Calculated properties

Ga₂O₃ in the amorphous phase, Ga atom (bonded to 4 O; 3.55 Å from the defect) at an O vacancy (charge +2; the missing O was bonded to 3 Ga; nearest metals Ga at 1.7 Å, Ga at 2.1 Å, Ga at 2.8 Å, Ga at 3.1 Å and Ga at 3.6 Å)
functional: HSE06 on r2SCAN geometries
remark: such values missed their lab check; a learned potential made the glass; includes a lasting rearrangement of the glass
quadrupole coupling C_Q of ⁷¹Ga: 18.9 MHz

amorphous In-Ga-O with In:Ga = 1:5, Ga atom (bonded to 4 O; 3.80 Å from the defect) at an O vacancy (charge 0; the missing O was bonded to 3 Ga; nearest metals Ga at 1.5 Å, Ga at 1.6 Å, Ga at 2.3 Å, In at 3.5 Å and Ga at 3.7 Å)
functional: r2SCAN
remark: such values missed their lab check; a learned potential made the glass
quadrupole coupling C_Q of ⁷¹Ga: -26.5 MHz
field-gradient asymmetry η: 0.28

amorphous Ga-Zn-O with Ga:Zn = 5:1, Ga atom (bonded to 5 O at 1.91 to 1.98 Å), defect-free, melt-quenched sample 7
functional: LAK on r2SCAN geometries
remark: such values missed their lab check; a learned potential made the glass
quadrupole coupling C_Q of ⁷¹Ga: 20.8 MHz

amorphous Ga-Zn-O with Ga:Zn = 2:1, Ga atom (bonded to 4 O at 1.81 to 1.86 Å) (the lower in coupling of 2 such), defect-free, melt-quenched sample 5
functional: LAK on r2SCAN geometries
remark: such values missed their lab check; a learned potential made the glass
quadrupole coupling C_Q of ⁷¹Ga: -16.1 MHz

amorphous In-Ga-O with In:Ga = 1:2, Ga atom (bonded to 4 O; to 5 O without the defect; 2.52 Å from the defect) at an O vacancy holding one H (charge +1; as H on metal; the missing O was bonded to 1 In and 2 Ga; nearest metals Ga at 1.9 Å, In at 2.3 Å, Ga at 2.5 Å, Ga at 2.8 Å and Ga at 3.5 Å)
functional: LAK on r2SCAN geometries
remark: such values missed their lab check; a learned potential made the glass
quadrupole coupling C_Q of ⁷¹Ga: 31.6 MHz

amorphous In-Ga-O with In:Ga = 1:1, Ga atom (bonded to 4 O; to 5 O without the defect; 2.53 Å from the defect) at an O vacancy with one H 4.3 Å away (charge -1; as H on metal; the missing O was bonded to 1 In and 2 Ga; the metals nearest to the vacant site are Ga at 1.6 Å, Ga at 1.7 Å, In at 1.8 Å, Ga at 2.7 Å and Ga at 4.2 Å)
functional: HSE06 on r2SCAN geometries
remark: such values missed their lab check; a learned potential made the glass; metals trap two of the electrons, and in HSE06 such forms are almost never as stable as charge +1
quadrupole coupling C_Q of ⁷¹Ga: -20.6 MHz